Relaxed structures from a DFT study of these cases:
- tetrakis(dimethylamido)hafnium adsorbed on a full inhibitor layer of butanal (bound by butanal → C4H7O* + ½ H2; 6.1 per nm²) on bare Co(0001)
- the reaction Hf(NMe2)4 → C8H23HfN4* + H* (by C-H scission; Hf(NMe2)4 = tetrakis(dimethylamido)hafnium) at a full inhibitor layer of butanal (bound by butanal → C4H7O* + ½ H2; 6.1 per nm²) on bare Co(0001)
- the reaction Hf(NMe2)4 → Hf(NMe2)3* + NMe2* (Hf(NMe2)4 = tetrakis(dimethylamido)hafnium) at a full inhibitor layer of butanal (bound by butanal → C4H7O* + ½ H2; 6.1 per nm²) on bare Co(0001)
- the reaction [C4H7O]* + Hf(NMe2)4 → NMe2* + [C4H7O]Hf(NMe2)3* (Hf(NMe2)4 = tetrakis(dimethylamido)hafnium) at a full inhibitor layer of butanal (bound by butanal → C4H7O* + ½ H2; 6.1 per nm²) on bare Co(0001)
- tetrakis(dimethylamido)hafnium adsorbed on a full inhibitor layer of butanal (bound by butanal → C4H7O* + ½ H2; 6.1 per nm²), less one molecule per cell, on bare Co(0001)
- the reaction Hf(NMe2)4 → C8H23HfN4* + H* (by C-H scission; Hf(NMe2)4 = tetrakis(dimethylamido)hafnium) at a full inhibitor layer of butanal (bound by butanal → C4H7O* + ½ H2; 6.1 per nm²), less one molecule per cell, on bare Co(0001)
- the reaction [C4H7O]* + Hf(NMe2)4 → NMe2* + [C4H7O]Hf(NMe2)3* (Hf(NMe2)4 = tetrakis(dimethylamido)hafnium) at a full inhibitor layer of butanal (bound by butanal → C4H7O* + ½ H2; 6.1 per nm²), less one molecule per cell, on bare Co(0001)
- the reaction Hf(NMe2)4 → Hf(NMe2)3* + NMe2* (Hf(NMe2)4 = tetrakis(dimethylamido)hafnium) at a full inhibitor layer of butanal (bound by butanal → C4H7O* + ½ H2; 6.1 per nm²), less one molecule per cell, on bare Co(0001)

They can include metastable forms and reference structures, such as a clean host or a free molecule. Learned potentials proposed many of the starting structures, and made any amorphous part.

A slab (C44Co112H87HfN4O9, net moment 197.8 μB), relaxed in r2SCAN+rVV10 with the first 56 atoms held:
257
Lattice="13.0347 0 0 -6.5174 11.2884 0 0 0 32.5" pbc="T T F"
Co 3.724 0.537 6
Co 10.242 0.537 6
Co -0.466 1.344 6
Co 6.052 1.344 6
Co 1.862 2.15 6
Co 8.38 2.15 6
Co 4.19 2.957 6
Co 10.707 2.957 6
Co 0 3.763 6
Co 6.517 3.763 6
Co 2.328 4.569 6
Co 8.845 4.569 6
Co -1.862 5.375 6
Co 4.655 5.375 6
Co 0.465 6.182 6
Co 6.983 6.182 6
Co -3.724 6.988 6
Co 2.793 6.988 6
Co -1.397 7.794 6
Co 5.121 7.794 6
Co 0.931 8.601 6
Co 7.448 8.601 6
Co -3.259 9.407 6
Co 3.259 9.407 6
Co -0.931 10.213 6
Co 5.586 10.213 6
Co -5.121 11.02 6
Co 1.397 11.02 6
Co 5.121 0.269 8.001
Co 11.638 0.269 8.001
Co 0.931 1.075 8.001
Co 7.448 1.075 8.001
Co 3.259 1.881 8.001
Co 9.776 1.881 8.001
Co -0.931 2.688 8.001
Co 5.586 2.688 8.001
Co 1.397 3.494 8.001
Co 7.914 3.494 8.001
Co 3.724 4.3 8.001
Co 10.242 4.3 8.001
Co -0.465 5.107 8.001
Co 6.052 5.107 8.001
Co 1.862 5.913 8.001
Co 8.38 5.913 8.001
Co -2.328 6.719 8.001
Co 4.19 6.719 8.001
Co 0 7.526 8.001
Co 6.517 7.526 8.001
Co -4.19 8.332 8.001
Co 2.328 8.332 8.001
Co -1.862 9.138 8.001
Co 4.655 9.138 8.001
Co 0.466 9.945 8.001
Co 6.983 9.945 8.001
Co -3.724 10.751 8.001
Co 2.793 10.751 8.001
Co 10.249 0.522 10.039
Co 6.036 1.339 10.021
Co 1.881 2.163 10.049
Co 8.388 2.164 10.029
Co 4.655 5.366 10.028
Co -1.396 7.794 10.012
Co -3.244 9.391 10.04
Co 5.578 10.213 10.007
Co -5.104 11.019 10.017
Co 3.733 0.542 10.065
Co -0.471 1.334 10.055
Co 4.2 2.965 10.081
Co 10.718 2.962 10.051
Co 0.016 3.755 10.058
Co 6.516 3.766 10.067
Co 2.34 4.594 10.123
Co 8.867 4.582 10.056
Co -1.838 5.383 10.077
Co 0.485 6.194 10.099
Co 6.994 6.183 10.067
Co -3.707 6.998 10.094
Co 2.803 6.985 10.066
Co 5.139 7.796 10.062
Co 0.943 8.61 10.061
Co 7.451 8.599 10.07
Co 3.265 9.419 10.086
Co -0.917 10.21 10.081
Co 1.398 11.024 10.078
Co 0.928 1.065 11.908
Co 9.774 1.86 11.928
Co 6.966 9.984 11.949
Co -3.728 10.735 11.931
Co 11.626 0.221 12.011
Co 7.453 1.113 11.95
Co -0.93 2.646 12.035
Co 5.631 2.649 12.024
Co 1.407 3.466 12.028
Co 7.919 3.497 11.951
Co 10.338 4.248 12.049
Co -0.427 5.056 12.031
Co 6.035 5.095 12.026
Co 8.381 5.913 12.017
Co 4.266 6.666 12.01
Co -0.049 7.562 11.995
Co -4.219 8.336 12.029
Co 2.323 8.33 11.989
Co -1.878 9.105 12.005
Co 4.667 9.098 12.037
Co 5.128 0.245 12.064
Co 3.322 1.837 12.053
Co 3.734 4.245 12.083
Co -2.325 6.669 12.071
Co 6.541 7.495 12.057
Co 0.484 9.934 12.055
Co 2.79 10.749 12.071
Co 1.851 5.889 12.155
C 8.196 0.573 13.588
C 2.851 3.596 13.636
O 9.15 4.772 13.641
C -3.198 5.901 13.573
C 3.899 8.347 13.568
C 7.531 9.433 13.624
O 2.229 2.433 13.684
C 0.279 6.983 13.722
O 3.136 7.276 13.661
C -1.025 1.977 13.774
C 6.178 4.446 13.769
O 0.491 5.714 13.831
O 7.545 8.151 13.797
O 1.562 10.577 13.79
C -1.733 10.848 13.774
O 11.74 0.764 13.988
O 6.118 3.196 13.955
O -2.068 9.644 13.968
H 9.247 2.233 14.419
H -4.653 11.162 14.519
H -0.187 3.705 14.707
H 6.934 6.196 14.705
H -2.546 7.578 14.701
H 0.91 8.721 14.731
H 4.728 9.962 14.679
H 5.553 1.283 14.772
C 8.573 1.437 14.769
H 3.47 5.235 14.849
C -5.254 10.297 14.833
C -3.062 6.635 14.878
C 4.138 9.065 14.869
C 4.942 0.413 15.007
H 7.653 1.981 15.025
C -0.788 2.84 14.988
C 2.929 4.296 14.967
C 6.384 5.299 14.993
C 0.382 7.798 14.981
H 6.804 10.737 15.077
H 3.937 0.812 15.209
H -1.777 3.242 15.249
H 1.896 4.577 15.211
H 8.951 6.903 15.173
H -0.635 8.138 15.211
H 3.145 9.407 15.189
H 5.386 5.657 15.271
H 10.101 0.292 15.746
H -1.391 5.556 15.701
H 5.761 7.896 15.655
H 4.496 3.096 15.827
H -3.668 9.213 15.776
H 0.79 1.697 15.863
H 8.02 4.227 15.858
H 2.018 6.765 15.893
C 9.144 0.749 16.003
C -2.389 5.871 16.015
C 4.779 8.243 15.984
H -0.074 10.512 15.96
C 3.508 3.464 16.11
C -4.639 9.624 16.055
C -0.176 2.104 16.175
C 7.048 4.609 16.179
H 10.081 4.96 16.238
C 1.031 7.126 16.186
H 4.172 7.353 16.182
C -1.036 10.958 16.225
H 2.877 2.584 16.269
H 1.96 11.227 16.312
H 12.23 1.251 16.447
H 7.773 8.779 16.366
H 6.46 3.741 16.489
H 0.457 6.245 16.489
H -1.701 10.128 16.481
H 2.583 0.209 16.893
H 9.997 2.548 16.871
H 7.744 6.475 17.029
H -1.806 7.695 17.024
H 0.602 3.903 17.095
H 1.752 8.965 17.077
H 5.529 9.962 17.069
H 6.281 1.451 17.162
C 9.337 1.726 17.157
H 4.22 5.165 17.249
C -4.476 10.603 17.21
C 7.219 5.57 17.346
C -2.298 6.747 17.258
C 4.921 9.071 17.254
C 5.65 0.597 17.42
C 0.005 3.028 17.367
C 3.601 4.277 17.394
C 1.162 8.088 17.359
H 8.389 2.167 17.476
H 3.949 9.408 17.62
H -5.442 10.929 17.604
H -0.958 3.393 17.732
H 2.617 4.617 17.725
H 6.253 5.885 17.748
H -3.289 6.983 17.655
H 0.187 8.448 17.695
H 4.688 0.99 17.758
H 9.785 1.232 18.023
H -3.913 10.153 18.031
H -1.731 6.266 18.057
H 5.402 8.5 18.051
H 0.509 2.527 18.198
H 4.045 3.693 18.204
H 7.794 5.125 18.162
H 1.656 7.614 18.211
H 6.118 0.081 18.263
H 10.39 4.286 18.856
H 7.471 7.914 19.029
H -0.289 5.27 19.283
H -1.931 8.402 19.42
H -4.383 8.94 19.857
C 10.332 4.251 19.955
C 7.823 8.246 20.018
H -0.446 9.15 20.017
H -1.969 10.063 20.035
H 9.271 4.291 20.221
C -1.529 9.066 20.197
H 10.718 3.269 20.269
H 6.69 5.802 20.286
C -0.548 5.245 20.354
H 7.002 8.818 20.479
N -1.975 5.335 20.58
H -0.134 4.308 20.757
H -0.03 6.077 20.838
N 8.24 7.139 20.849
C 7.134 6.264 21.181
N -1.817 8.548 21.519
Hf -2.913 6.838 21.588
H 6.329 6.808 21.699
H 7.463 5.458 21.843
H -0.17 9.459 22.481
H -1.666 10.403 22.524
C -1.264 9.379 22.563
H -1.984 4.45 23.525
N -3.093 6.222 23.511
H -1.496 8.962 23.545
H -4.308 7.916 23.813
C -2.594 5.054 24.199
C -3.924 7.049 24.365
H 9.621 4.423 24.575
H 8.241 6.497 24.751
H -1.976 5.328 25.067
H -3.365 7.433 25.232

A slab (C44Co112H87HfN4O9, net moment 196.8 μB), relaxed in r2SCAN+rVV10 with the first 56 atoms held:
257
Lattice="13.0347 0 0 -6.5174 11.2884 0 0 0 32.5" pbc="T T F"
Co 3.724 0.537 6
Co 10.242 0.537 6
Co -0.466 1.344 6
Co 6.052 1.344 6
Co 1.862 2.15 6
Co 8.38 2.15 6
Co 4.19 2.957 6
Co 10.707 2.957 6
Co 0 3.763 6
Co 6.517 3.763 6
Co 2.328 4.569 6
Co 8.845 4.569 6
Co -1.862 5.375 6
Co 4.655 5.375 6
Co 0.465 6.182 6
Co 6.983 6.182 6
Co -3.724 6.988 6
Co 2.793 6.988 6
Co -1.397 7.794 6
Co 5.121 7.794 6
Co 0.931 8.601 6
Co 7.448 8.601 6
Co -3.259 9.407 6
Co 3.259 9.407 6
Co -0.931 10.213 6
Co 5.586 10.213 6
Co -5.121 11.02 6
Co 1.397 11.02 6
Co 5.121 0.269 8.001
Co 11.638 0.269 8.001
Co 0.931 1.075 8.001
Co 7.448 1.075 8.001
Co 3.259 1.881 8.001
Co 9.776 1.881 8.001
Co -0.931 2.688 8.001
Co 5.586 2.688 8.001
Co 1.397 3.494 8.001
Co 7.914 3.494 8.001
Co 3.724 4.3 8.001
Co 10.242 4.3 8.001
Co -0.465 5.107 8.001
Co 6.052 5.107 8.001
Co 1.862 5.913 8.001
Co 8.38 5.913 8.001
Co -2.328 6.719 8.001
Co 4.19 6.719 8.001
Co 0 7.526 8.001
Co 6.517 7.526 8.001
Co -4.19 8.332 8.001
Co 2.328 8.332 8.001
Co -1.862 9.138 8.001
Co 4.655 9.138 8.001
Co 0.466 9.945 8.001
Co 6.983 9.945 8.001
Co -3.724 10.751 8.001
Co 2.793 10.751 8.001
Co 6.048 1.336 10.034
Co 8.387 2.163 10.042
Co 10.719 2.962 10.048
Co 8.859 4.566 10.038
Co 4.648 5.375 9.996
Co 6.998 6.204 10.044
Co 2.804 6.978 10.028
Co -1.402 7.792 10.033
Co 5.578 10.205 10.022
Co -5.104 11.021 10.017
Co 3.729 0.544 10.067
Co 10.247 0.518 10.055
Co -0.479 1.332 10.055
Co 1.883 2.167 10.055
Co 4.202 2.961 10.081
Co 0.007 3.753 10.068
Co 6.523 3.762 10.058
Co 2.336 4.584 10.096
Co -1.851 5.378 10.085
Co 0.47 6.184 10.083
Co -3.703 7.007 10.086
Co 5.136 7.794 10.084
Co 0.932 8.616 10.059
Co 7.458 8.602 10.085
Co -3.238 9.398 10.064
Co 3.273 9.414 10.076
Co -0.921 10.214 10.092
Co 1.401 11.018 10.08
Co 0.922 1.08 11.894
Co 9.776 1.866 11.932
Co 6.035 5.156 11.943
Co 8.392 5.9 11.932
Co 2.341 8.303 11.918
Co 6.985 10.002 11.949
Co -3.725 10.756 11.948
Co 11.64 0.218 12.037
Co 5.131 0.269 12.049
Co 7.471 1.093 11.961
Co 5.628 2.642 12.036
Co -0.935 2.656 12.032
Co 1.407 3.479 12.021
Co 7.897 3.494 11.999
Co 3.746 4.278 12.038
Co 10.237 4.26 12.015
Co -0.443 5.051 12.041
Co 4.185 6.669 11.989
Co -0.019 7.54 11.993
Co -1.849 9.108 12.043
Co 3.322 1.873 12.086
Co 1.859 5.909 12.064
Co -2.322 6.679 12.09
Co 6.546 7.537 12.074
Co -4.171 8.326 12.087
Co 4.671 9.097 12.081
Co 0.489 9.924 12.069
Co 2.83 10.719 12.097
C 8.276 0.526 13.575
C 3.181 3.47 13.64
C 6.653 4.576 13.591
C 0.637 6.887 13.622
C -5.311 9.482 13.584
O 2.206 2.603 13.73
O 6.677 3.279 13.708
C -0.937 2.037 13.803
O 0.626 5.59 13.761
C -2.733 5.942 13.773
O 7.639 8.193 13.786
C 4.439 8.315 13.776
O 1.601 10.527 13.773
C -1.541 10.931 13.798
O 11.916 0.8 13.979
O 9.935 4.746 13.965
O 4.143 7.103 13.973
O -1.7 9.699 14.014
H 9.282 2.212 14.422
H -4.384 11.207 14.43
H 7.633 6.142 14.637
H 1.654 8.493 14.568
H 5.671 1.419 14.742
C 8.663 1.37 14.766
H -0.108 3.725 14.809
C 6.893 5.365 14.844
H -1.967 7.657 14.789
C 0.959 7.696 14.849
H 5.151 10.064 14.773
C -4.991 10.356 14.774
C 3.77 3.94 14.948
H 3.977 5.01 14.856
C 5.081 0.54 15.011
C -0.752 2.875 15.044
H 4.749 3.459 15.045
H 5.967 5.932 15.016
C -2.607 6.802 15.002
C 4.575 9.17 15.006
H 7.734 1.859 15.082
H -3.61 7.224 15.148
H 0.041 8.245 15.107
H -5.947 10.823 15.051
H 4.063 0.918 15.187
H -1.74 3.315 15.24
H 3.554 9.528 15.193
H 10.304 0.335 15.673
H -3.359 9.332 15.704
H 2.441 6.462 15.766
H 8.254 4.101 15.913
C 9.311 0.678 15.959
H 0.76 1.728 16.03
H 1.925 4.074 16.013
H 6.115 8.068 16.012
C -4.351 9.687 15.986
H 0.108 10.759 16.041
C 7.281 4.57 16.081
H -1.189 5.595 16.072
C 1.496 6.932 16.051
C 2.921 3.658 16.177
H 6.568 3.755 16.235
C 5.118 8.456 16.238
H 2.215 11.079 16.233
C -0.24 2.105 16.258
H 2.785 2.579 16.295
C -2.158 6.066 16.259
H 0.813 6.124 16.324
H -4.932 8.804 16.27
C -0.886 11.159 16.267
H 12.165 1.228 16.428
H -2.855 5.253 16.484
H 4.494 7.588 16.469
H -1.507 10.3 16.533
H 2.785 0.272 16.893
H 9.938 2.539 16.88
H 2.378 8.682 16.978
H 6.265 1.748 17.145
C 9.416 1.619 17.154
H 8.021 6.287 17.187
H -1.399 7.862 17.196
C 1.704 7.863 17.237
H 5.775 10.285 17.194
C -4.24 10.634 17.173
H 3.688 5.324 17.337
C 7.318 5.459 17.316
C 5.703 0.854 17.427
H 0.379 3.87 17.376
C 3.544 4.245 17.435
C -2.06 7.024 17.435
C 5.179 9.4 17.431
H 8.432 1.904 17.53
C -0.207 2.958 17.518
H 6.334 5.892 17.513
H 4.523 3.801 17.636
H 0.759 8.31 17.555
H -5.22 10.908 17.569
H 4.705 1.18 17.732
H -3.038 7.446 17.686
H 4.183 9.748 17.713
H -1.212 3.264 17.814
H 9.97 1.158 17.975
H -3.665 10.179 17.984
H 2.132 7.338 18.095
H 7.625 4.902 18.204
H 6.192 0.417 18.3
H 2.913 4.07 18.31
H -1.677 6.535 18.333
H 5.625 8.918 18.303
H 0.232 2.411 18.357
H 10.318 4.427 18.913
H -0.926 9.495 19
H 6.993 7.403 19.448
H -4.637 8.479 19.441
H -0.331 5.168 19.728
H -0.259 8.051 19.773
C 10.078 4.463 19.988
C -0.716 9.023 19.973
H 9.008 4.655 20.081
C 7.614 8.056 20.079
H -2.794 10.709 20.16
H 10.286 3.462 20.398
H 6.975 8.888 20.416
H 0.034 9.65 20.481
C -0.788 5.201 20.73
N -2.208 5.486 20.68
N -1.914 8.874 20.762
C -2.526 10.152 21.07
H -0.583 4.235 21.215
N 8.187 7.329 21.191
H -0.258 5.971 21.306
H 6.529 6.051 21.489
Hf -2.842 7.225 21.516
H -3.449 10.014 21.648
H -1.858 10.796 21.663
C 7.165 6.76 22.042
H 6.502 7.533 22.458
H 7.615 6.223 22.881
N -2.505 7.078 23.522
H 10.095 5.024 23.566
H -1.969 9.084 23.835
C -2.664 5.835 24.246
C -2.097 8.156 24.397
H -1.735 5.538 24.757
H -1.141 7.936 24.896
H 9.588 5.908 25.017
H -2.839 8.342 25.188

A slab (C40Co112H80HfN4O8, net moment 198 μB), relaxed in r2SCAN+rVV10 with the first 56 atoms held:
245
Lattice="13.0347 0 0 -6.5174 11.2884 0 0 0 32.5" pbc="T T F"
Co 3.724 0.537 6
Co 10.242 0.537 6
Co -0.466 1.344 6
Co 6.052 1.344 6
Co 1.862 2.15 6
Co 8.38 2.15 6
Co 4.19 2.957 6
Co 10.707 2.957 6
Co 0 3.763 6
Co 6.517 3.763 6
Co 2.328 4.569 6
Co 8.845 4.569 6
Co -1.862 5.375 6
Co 4.655 5.375 6
Co 0.465 6.182 6
Co 6.983 6.182 6
Co -3.724 6.988 6
Co 2.793 6.988 6
Co -1.397 7.794 6
Co 5.121 7.794 6
Co 0.931 8.601 6
Co 7.448 8.601 6
Co -3.259 9.407 6
Co 3.259 9.407 6
Co -0.931 10.213 6
Co 5.586 10.213 6
Co -5.121 11.02 6
Co 1.397 11.02 6
Co 5.121 0.269 8.001
Co 11.638 0.269 8.001
Co 0.931 1.075 8.001
Co 7.448 1.075 8.001
Co 3.259 1.881 8.001
Co 9.776 1.881 8.001
Co -0.931 2.688 8.001
Co 5.586 2.688 8.001
Co 1.397 3.494 8.001
Co 7.914 3.494 8.001
Co 3.724 4.3 8.001
Co 10.242 4.3 8.001
Co -0.465 5.107 8.001
Co 6.052 5.107 8.001
Co 1.862 5.913 8.001
Co 8.38 5.913 8.001
Co -2.328 6.719 8.001
Co 4.19 6.719 8.001
Co 0 7.526 8.001
Co 6.517 7.526 8.001
Co -4.19 8.332 8.001
Co 2.328 8.332 8.001
Co -1.862 9.138 8.001
Co 4.655 9.138 8.001
Co 0.466 9.945 8.001
Co 6.983 9.945 8.001
Co -3.724 10.751 8.001
Co 2.793 10.751 8.001
Co 6.05 1.359 10.035
Co 1.888 2.153 10.048
Co 0.002 3.768 10.032
Co -1.858 5.363 10.046
Co -1.386 7.788 10.045
Co -3.25 9.401 10.041
Co -0.903 10.211 10.032
Co 5.583 10.211 10.008
Co -5.097 11.024 10.027
Co 3.735 0.542 10.056
Co 10.254 0.542 10.075
Co -0.454 1.343 10.066
Co 8.387 2.155 10.055
Co 4.209 2.971 10.092
Co 10.708 2.969 10.076
Co 6.517 3.771 10.083
Co 2.342 4.563 10.056
Co 8.844 4.584 10.08
Co 4.647 5.378 10.059
Co 0.449 6.185 10.056
Co 6.973 6.182 10.056
Co -3.726 7.008 10.068
Co 2.811 6.997 10.057
Co 5.143 7.798 10.077
Co 0.945 8.589 10.064
Co 7.463 8.605 10.097
Co 3.266 9.424 10.101
Co 1.409 11.03 10.093
Co 5.133 0.241 11.949
Co 1.831 5.911 11.906
Co -2.326 6.73 11.942
Co -1.844 9.134 11.95
Co 0.949 1.061 11.96
Co 7.408 1.088 12.008
Co 3.319 1.824 12.025
Co 9.751 1.875 11.994
Co -0.947 2.658 12.023
Co 1.372 3.501 11.994
Co 7.922 3.464 12.025
Co -0.481 5.058 12.036
Co 8.387 5.926 12.003
Co 2.353 8.283 12.023
Co 4.709 9.128 12.028
Co 0.469 9.874 12.028
Co 6.979 10.017 11.978
Co -3.698 10.708 11.951
Co 11.692 0.261 12.057
Co 5.601 2.67 12.061
Co 3.677 4.273 12.094
Co 10.267 4.298 12.08
Co 6.028 5.098 12.051
Co 4.237 6.706 12.066
Co -0.021 7.504 12.053
Co 6.558 7.503 12.062
Co -4.168 8.344 12.118
Co 2.797 10.692 12.096
C 11.578 1.786 13.609
O 2.191 2.325 13.602
C 2.625 3.585 13.568
C 9.135 5.216 13.596
C -5.307 9.417 13.585
C 7.668 0.382 13.689
O 10.525 1.013 13.692
O 8.999 3.918 13.733
C 4.011 8.595 13.66
O 1.541 10.428 13.735
C 5.854 4.47 13.806
C -0.111 6.85 13.796
O 3.259 7.537 13.78
O 7.594 8.123 13.767
O 5.734 3.239 14.037
O -0.279 5.621 14.022
H -2.848 6.818 14.526
H -4.607 11.219 14.501
H 6.553 6.266 14.704
H 0.508 8.695 14.674
H 4.983 10.16 14.731
H 3.011 5.277 14.792
C 9.557 5.973 14.831
C -4.886 10.204 14.803
H 0.181 1.554 14.92
C -0.768 2.106 14.914
H -0.472 3.161 14.886
C 2.523 4.303 14.881
C 4.284 9.35 14.941
C 7.559 1.02 15.04
H 7.57 2.105 14.96
H 1.455 4.522 15.029
C 5.967 5.394 14.997
C 0.027 7.769 14.99
H -2.892 9.438 14.962
H 4.955 5.778 15.177
H 8.647 6.452 15.215
H 3.327 9.818 15.214
H 5.421 1.001 15.272
H -1.002 8.043 15.271
H -5.785 10.302 15.433
H -1.862 4.762 15.549
H 8.444 0.695 15.605
C -3.76 9.574 15.621
H -0.328 10.757 15.674
C 6.289 0.555 15.769
H 5.745 8.041 15.812
H 4.066 3.168 15.862
C -2.809 5.152 15.928
H 1.769 6.886 15.86
H 7.496 4.295 16.023
H -4.061 8.579 15.959
H 10.501 2.313 16.123
C 3.055 3.523 16.082
C 4.785 8.482 16.092
H 11.226 0.725 16.194
C 11.461 1.792 16.168
H 2.438 2.632 16.23
H 9.601 4.289 16.167
C 0.763 7.168 16.182
H 4.087 7.654 16.249
C 6.525 4.742 16.258
H 3.422 0.159 16.48
H 0.265 6.25 16.507
H 5.878 3.916 16.558
C -3.387 10.447 16.809
H -2.002 6.887 16.965
H 1.366 9.078 17.008
H 7.277 6.593 17.113
C 6.334 0.942 17.241
H 3.574 5.334 17.153
C -2.58 5.984 17.182
C 3.047 4.392 17.333
C 0.852 8.165 17.327
H 5.676 10.08 17.268
H 6.478 2.019 17.359
C -0.8 2.191 17.416
H -0.575 3.262 17.411
C 6.665 5.734 17.403
C 4.94 9.278 17.38
H -2.55 10.024 17.372
H 0.154 1.659 17.468
H -4.227 10.554 17.501
H 2.025 4.643 17.632
H -3.53 6.301 17.616
H 7.167 0.443 17.744
H 5.692 6.122 17.714
H -0.143 8.459 17.679
H 3.994 9.739 17.679
H 5.415 0.663 17.762
H -2.039 5.419 17.945
H 3.531 3.898 18.176
H 1.4 7.752 18.177
H 5.276 8.637 18.198
H 11.677 1.97 18.329
H 7.134 5.271 18.275
H 2.596 1.768 18.386
H 8.062 8.438 18.533
H -3.299 8.194 19.043
H 1.498 0.739 19.315
C 2.27 1.506 19.403
C -4.327 8.267 19.409
H 4.878 2.374 19.583
H 0.662 9.768 19.554
H 1.807 2.407 19.835
H 8.428 7.286 19.827
H -0.621 7.65 20.138
H 6.525 9.707 20.086
H 6.596 0.006 20.219
N 3.361 1.025 20.218
N -4.45 9.327 20.382
C 0.189 10.229 20.431
C 4.351 2.045 20.492
N -1.095 9.634 20.727
C 7.235 9.45 20.887
H 3.898 2.936 20.954
C -0.989 8.215 21.008
Hf -2.916 10.485 21.056
H 5.109 1.671 21.191
H -1.967 7.795 21.273
H 6.881 8.516 21.35
H 0.889 10.12 21.274
H -5.858 10.235 21.647
H -0.306 8.011 21.847
H 2.078 1.163 22.851
N -3.169 10.795 23.06
C 2.508 0.535 23.634
H -1.917 9.209 23.64
C -2.55 9.982 24.084
H 1.679 0.108 24.219
H 3.076 1.19 24.314
H -3.299 9.479 24.715
H -1.914 10.582 24.753
